Computed values

ordered Sn₀.₅Si₂.₅N₄ [Pm, monoclinic] | MS2 | directional harmonic mean hole mass ⟨1/mh*⟩⁻¹ 1.312 m0 | E_mix (ref. Si₃N₄ and Sn₃N₄, both P63/m) 98.67 meV/atom
RbLi₂AsCl₆ [R-3, rhombohedral] | PBEsol (remark: doubtful) | directional harmonic mean hole mass ⟨1/mh*⟩⁻¹ 3.547 m0